First-principles data

ferroelectric LiO3Ta, (11-20)-oriented surface, 7.7 Å film by SevenNet-0 (machine-learned potential) => surface energy 1.2 J/m2
BiLi3 (P63/mmc), (0001)-oriented surface, 17.0 Å film by PBE+D3(BJ) => electron affinity 2.1 eV
Cd2ZnTe3 (P3m1) by PET-MAD-S 1.6+D3(BJ) (machine-learned potential) => volume 32 Å³/atom
rutile-type O2Si, (110)-oriented surface, 12.0 Å film by BKS (force field) => surface energy 2.9 J/m2; vs measured: O2Si (phase not stated): mean surface energy 0.287 J/m² (surface free energy in vacuo)
AsBrSn2 (Pmn21), 2D sheet, 2 layers by GGA-PBE => electron affinity 4.8 eV
FIPb, Bi_Pb in a sheet, under +1.5% of biaxial strain in its plane, 1 in 8 by GGA-PBE => lattice constant a 4.279 Å, height between the outermost atoms 6.410 Å, mean distance from the doped site to its 4 nearest neighbours 3.093 Å, change in area per atom 0.000 %
GeMgN4Pb2 (I-4), Ag_Ge, 1 in 4 by PET-OMat-S (machine-learned potential) => substitution energy 3.4 eV
SnGeO4 (I41md), (110) surface, 7.0 Å film by PBE+D3 (remark: doubtful: it includes the strain energy of another functional's geometry) => surface energy 1.1 J/m2
antifluorite Li2Se (Fm-3m), As_Se, 1 in 16 by r2SCAN meta-GGA => theoretical widest gap near the Fermi level 2.844 eV, theoretical gap between filled and empty levels 0.000 eV
Hf2O8TaZr (Amm2), neutral V_O (site 2 of 6), 24-atom cell, from the pure elements by GGA-PBEsol => formation energy 4.6 eV
GeN4Si2 (P21/m) by rSCAN => theoretical smallest direct gap 4.160 eV
LaScTa2O8 (C222) by WC (remark: doubtful) => mean electron effective mass 0.45 m_e
In2AlP2Sb (I-4m2), Ge substituting for In, 1 in 10 by GGA-PBE (remark: doubtful) => substitution energy 0.8 eV
AgOPTh, film with its surfaces parallel to the (100) planes, about 8 Å thick (on the ordered crystal's own axes), with Zr for the outermost Th by HSE06 hybrid DFT => theoretical band gap 0.7 eV
ordered Hf0.5Zr0.5 (P-6m2), neutral V_Zr, 36-atom cell by GGA-PBE => density of states within about 0.4 eV of the Fermi level 0.940 states/eV per atom
HfO4Si (F-43m) by GGA-PBEsol => lattice constant a 8.216 Å, density 3.240 g/cm³, mean distance to the nearest neighbour 1.677 Å, shortest distance between two atoms 1.627 Å; vs measured: HfO4Si (zircon type (hafnon), I41/amd): density 6.97 g/cm³ (synthetic)
AlGa3Sb3Bi (Pmm2) by GGA-PBEsol => density 5.705 g/cm³, mean distance to the nearest neighbour 2.663 Å, lattice constant a 4.371 Å, lattice constant b 8.766 Å, lattice constant c 6.157 Å, mean distance from Ga to its 4 nearest neighbours 2.668 Å
ordered Si0.5Ge0.25Sn0.25 (P3m1) by DFT-LDA (remark: doubtful: it includes the strain energy of another functional's geometry) => formation energy 0.2 eV/atom
SSbScSeTe, 2D sheet by GGA-PBE (remark: doubtful) => ionization energy 6.1 eV
CoNbPb (F-43m), (110)-oriented surface, 4.2 Å film by GGA-PBE => work function 3.9 eV
GaAlSb2 (R3m) by GGA-PBEsol => theoretical widest gap near the Fermi level 0.274 eV, theoretical gap between filled and empty levels 0.274 eV
rock-salt TiN (Fm-3m), O substituting for N, 1 in 16 by GGA-PBEsol => lattice constant a 4.209 Å, mean distance from the doped site to its 6 nearest neighbours 2.200 Å, change in volume per atom 0.347 %
ordered NiGe0.5Si0.5 (P21/m), (001)-oriented surface, 17.3 Å film by GGA-PBE => density of states within about 0.2 eV of the Fermi level 0.366 states/eV per atom
ordered Ge2.5Si0.5C (P3m1) by GGA-PBE => density of states within about 0.4 eV of the Fermi level 0.127 states/eV per atom